Computed values

monoclinic SrCd<sub>2</sub>Br<sub>6</sub> (C2/m, #12) was studied in r2SCAN+rVV10, where its energy above hull equals 106 meV/atom, its cohesive energy equals 2.90 eV/atom and its density equals 4.27 g/cm³.
Within r2SCAN, tetragonal SrPdAgGa<sub>2</sub> (I-4m2, #119) is found to have an absorption of a small sphere in water (400 to 700 nm) of 36 μm²/μm³ and an absorption of a small sphere in water (700 to 1350 nm) of 4.5 μm²/μm³.
Within r2SCAN, tetragonal SrMg<sub>4</sub>In<sub>15</sub> (P4/mmm, #123) (remark: metallic, and in good metals electrons carry most of the heat) is found to have a bulk over shear modulus of 3.57, a longitudinal sound speed of 3.08 km/s, a transverse sound speed of 1.39 km/s, a mean sound speed of 1.57 km/s, a Debye temperature of 160 K and a minimum lattice thermal conductivity of 0.38 W/(m K).
Within r2SCAN+rVV10, Rb2ScInBr6 (R-3) is found to have a mean Bader basin volume (Rb) of 31.0 Å³, a mean Bader basin volume (Sc) of 10.4 Å³, a mean Bader basin volume (In) of 30.0 Å³ and a mean Bader basin volume (Br) of 41.2 Å³.
tetragonal Zr<sub>4</sub>In<sub>2</sub>N (I4<sub>1</sub>/amd, #141) was studied in r2SCAN, where its electrons per atom (filled shells, N 2p) equals 4.0 and its band centre from the Fermi level (filled shells, N 2p) equals -5.08 eV.
Within r2SCAN, monoclinic Fe<sub>6</sub>Zn<sub>2</sub>Al (C2/m, #12) is found to have a mean Bader basin volume (Fe) of 13.1 Å³, a mean Bader basin volume (Zn) of 12.5 Å³ and a mean Bader basin volume (Al) of 8.1 Å³.
Within r2SCAN, cubic Y<sub>12</sub>Co<sub>6</sub>Ag (Im-3, #204) is found to have a magnetisation of 0.019 T and a spin polarisation at Fermi level of 38 %.
Within r2SCAN, CaNiCuZn (R3m) is found to have a states at the Fermi level of 0.48 per eV per atom.
Within r2SCAN, tetragonal La<sub>2</sub>NiPt<sub>3</sub>Zn<sub>4</sub> (P-4m2, #115) is found to have a resistivity times mean free path along worst axis of 20.9 ×10⁻¹⁶ Ω m².
Within r2SCAN, rhombohedral Sr<sub>3</sub>Rh<sub>7</sub>Cu<sub>2</sub> (R-3m, #166) is found to have a states at the Fermi level per eV per atom of its element (Sr 4d) of 0.17, a states at the Fermi level per eV per atom of its element (Rh 4d) of 1.02 and a states at the Fermi level per eV per atom of its element (Cu 3d) of 0.25.
Within r2SCAN, tetragonal Sc<sub>2</sub>AgAl<sub>9</sub> (P4/mmm, #123) is found to have an electrons per atom (filled shells, Sc 3d) of 2.2, a band centre from the Fermi level (filled shells, Sc 3d) of -2.19 eV, an electrons per atom (filled shells, Ag 4d) of 9.7, a band centre from the Fermi level (filled shells, Ag 4d) of -6.30 eV, an electrons per atom (filled shells, Al 3p) of 2.2 and a band centre from the Fermi level (filled shells, Al 3p) of -4.03 eV.
Within r2SCAN, Zr2Rh5Ge (Pbam) is found to have a plasma frequency of 2.66 eV, a rms Fermi velocity of 2.98 ×10⁵ m/s, a resistivity times mean free path of 22.0 ×10⁻¹⁶ Ω m², a lowest plasma frequency of 2.07 eV, a highest plasma frequency of 3.15 eV and a resistivity times mean free path along best axis of 15.3 ×10⁻¹⁶ Ω m².
Within r2SCAN+rVV10, hexagonal ordered W<sub>0.5</sub>Mo<sub>0.5</sub>Te<sub>0.5</sub>Se<sub>1.5</sub> (P-6m2, #187) is found to have a mean electron effective mass of 0.77 m_e.
Within r2SCAN, tetragonal TiAu<sub>4</sub> (I4/m, #87) is found to have a states at the Fermi level of 0.38 per eV per atom.
YAuTe2 (P-421m) was studied in HSE06, where its calculated least direct gap equals 0.85 eV, its calculated band gap with spin-orbit coupling equals 0.60 eV and its calculated least direct gap with spin-orbit coupling equals 0.60 eV.
monoclinic Ba<sub>2</sub>Pd<sub>6</sub>CuSi (C2/m, #12) was studied in r2SCAN, where its resistivity times mean free path along worst axis equals 30.2 ×10⁻¹⁶ Ω m².
TlMn2SnO6 (P1) was studied in r2SCAN+U, where its volume equals 12.1 Å³/atom.
tetragonal MgZn<sub>2</sub>BeO<sub>4</sub> (I-42m, #121) was studied in r2SCAN, where its bulk over shear modulus equals 2.57, its longitudinal sound speed equals 7.24 km/s, its transverse sound speed equals 3.67 km/s, its mean sound speed equals 4.11 km/s, its Debye temperature equals 562 K and its minimum lattice thermal conductivity equals 1.7 W/(m K).
Within HSE06, orthorhombic FrAgPaS<sub>3</sub> (Cmcm, #63) is found to have a calculated band gap of 2.62 eV.
ScCu9In2 (R-3m) was studied in r2SCAN, where its mean Bader basin volume (Sc) equals 11.7 Å³, its mean Bader basin volume (Cu) equals 13.4 Å³ and its mean Bader basin volume (In) equals 18.3 Å³.
Within r2SCAN, orthorhombic Y<sub>2</sub>BiRuO<sub>8</sub> (Cmmm, #65) is found to have a Neel temperature of 18 K, a mean field temperature of 23 K, a Curie Weiss temperature of -17 K, a magnon bandwidth of 13 meV, a fastest magnon speed of 7.4 km/s and a slowest magnon speed of 4.7 km/s.
hexagonal Ti<sub>4</sub>C<sub>3</sub>As (P6<sub>3</sub>/mmc, #194) was studied in r2SCAN, where its absorption of a small sphere in water (400 to 700 nm) equals 14 μm²/μm³ and its absorption of a small sphere in water (700 to 1350 nm) equals 5.8 μm²/μm³.
Within r2SCAN, monoclinic La<sub>3</sub>Zn<sub>2</sub>Ge<sub>4</sub> (C2/m, #12) is found to have a reflectance (450 nm) of 42 %, a reflectance (550 nm) of 47 %, a reflectance (633 nm) of 51 % and a reflectance (650 nm) of 52 %.
Y6P2NS3 (C2/m) was studied in r2SCAN, where its electrons per atom (filled shells, Y 4d) equals 1.9, its band centre from the Fermi level (filled shells, Y 4d) equals -3.54 eV, its electrons per atom (filled shells, P 3p) equals 3.9, its band centre from the Fermi level (filled shells, P 3p) equals -3.33 eV, its electrons per atom (filled shells, N 2p) equals 4.2 and its band centre from the Fermi level (filled shells, N 2p) equals -3.72 eV.
orthorhombic (H<sub>3</sub>O)SO<sub>3</sub>F (Pnma, #62) was studied in r2SCAN with spin–orbit coupling, where its r2SCAN gap with the coupling equals 6.49 eV.
Within r2SCAN, orthorhombic La<sub>2</sub>RhPd (Amm2, #38) is found to have an elastic constant (C44) of 16.8 GPa, an elastic constant (C55) of 34.7 GPa and an elastic constant (C66) of 20.6 GPa.
Within r2SCAN, rhombohedral ScZr<sub>2</sub>NbZn<sub>8</sub> (R3m, #160) is found to have a log moment slope with log volume of 0.64 and a hydrostatic bulk modulus of 115 GPa.
Within r2SCAN, orthorhombic La<sub>3</sub>Pd<sub>3</sub>Al<sub>8</sub> (Immm, #71) is found to have a resistivity times mean free path along worst axis of 37.7 ×10⁻¹⁶ Ω m².
Ba3PuNb2O9 (P-3m1) was studied in r2SCAN+U, where its volume equals 15.2 Å³/atom.
Within r2SCAN+U, triclinic V<sub>4</sub>Si<sub>4</sub>O<sub>13</sub> (P-1, #2) is found to have an elastic constant (C45) of 1.5 GPa, an elastic constant (C46) of 6.2 GPa and an elastic constant (C56) of -3.0 GPa.
monoclinic Ba<sub>2</sub>CuZn<sub>2</sub> (C2/m, #12) was studied in r2SCAN, where its states at the Fermi level equals 0.72 per eV per atom.
tetragonal Ti<sub>5</sub>Ir<sub>4</sub>Ga (P4/mmm, #123) was studied in r2SCAN, where its states at the Fermi level equals 0.97 per eV per atom.